First-principles data

crystal	symmetry	theory	result
Cs3Pm(PO4)2	P-3m1, no. 164	DFT (r2SCAN)	formation energy -2.76 eV atom⁻¹
C32H26N2O2S4	P-1	r²SCAN+rVV10	m_h* at 21° from [110] 3.5 m₀; m_h* at 17° from [1−10] 4.9 m₀
La6CoRu	R-3, no. 148	DFT (r2SCAN)	plasma frequency ω_p 2.39 eV; v_F,rms 2.93 ×10⁵ m/s; resistivity–mean free path product (ρλ) 27.0 ×10⁻¹⁶ Ω m²; minimum plasma frequency 2.27 eV; largest intraband plasma frequency 2.61 eV; ρλ product along the best axis 23.2 ×10⁻¹⁶ Ω m²
Rb3ThPu2Se6	C2/m	r²SCAN+rVV10	avg. Bader charge (Rb) 0.79 e; avg. Bader charge (Th) 2.22 e; avg. Bader charge (Pu) 1.62 e; avg. Bader charge (Se) -1.30 e
Ba3ZnIn	Cmcm, no. 63	r²SCAN+rVV10	In 5p electron count per atom (filled states) 3.3; DOS-weighted average of E − E_F over occupied In 5p states -0.86 eV
Li3AlSb2	Ibam, no. 72	hybrid DFT (HSE06)	calculated E_g (direct) 0.98 eV; calculated SOC-corrected band gap 0.37 eV; calculated minimum vertical band gap in the presence of SOC 0.91 eV
Ti5Si2Sb	I4/mcm, no. 140	DFT (r2SCAN)	mean Bader atomic volume of titanium 12.2 Å³; mean Bader atomic volume of silicon 20.8 Å³; mean Bader atomic volume of antimony 29.2 Å³
Y4O4Te3	Amm2, no. 38	r²SCAN shifted to the HSE06 gap	optical absorption edge at 10 μm⁻¹ (direct transitions only) 1.68 eV; photovoltaic efficiency limit of a 0.5 μm film from direct optical transitions 17.8 %
beta-LiUO2(AsO4)	P-1, no. 2	DFT (r2SCAN)	magnitude of the As quadrupole coupling constant 11.3 MHz; highest As NQR frequency 5.66 MHz
LiMn2P3O10	P21/m, no. 11	r²SCAN+U	electron DOS mass m_de 0.51 m₀; conduction-band effective DOS at 300 K 9.1e+18 cm^-3; separation between the lowest conduction band and the next one of the same spin 0.62 eV; effective mass of holes 47 m₀; density of states effective mass of holes 24 m₀; N_V (300 K) 2.9e+21 cm^-3
Pd3Ga2	I4/mmm, no. 139	DFT (r2SCAN)	elastic constant C11 181 GPa; elastic constant C12 168 GPa; elastic constant C13 133 GPa; elastic constant C33 222 GPa; elastic constant C44 59.2 GPa; elastic constant C66 73.5 GPa
Sr2Au4ZnSi3	P-4m2, no. 115	DFT (r2SCAN)	λ at the reflectance dip 690 nm; dip reflectivity R_dip 53 %
LaPt3In2	Pnma, no. 62	DFT (r2SCAN)	V_zz at the La nucleus 6.51 ×10²¹ V/m²; EFG asymmetry parameter η at the La site 0.28; magnitude of the La quadrupole coupling constant 32.4 MHz; highest La NQR frequency 6.89 MHz
RuRh	P-3m1, no. 164	DFT (r2SCAN)	mean atomic volume 13.6 Å3/atom
grossite (calcium dialuminate)	-	r²SCAN + SOC	valence-band spin splitting 0.00 meV; valence-band spin-splitting constant 0.00 eV Å; spin splitting of the conduction band 0.00 meV; spin-splitting strength α in the conduction band 0.00 eV Å
Ba2HTeO6	P1, no. 1	DFT (r2SCAN)	formation energy -1.91 eV atom⁻¹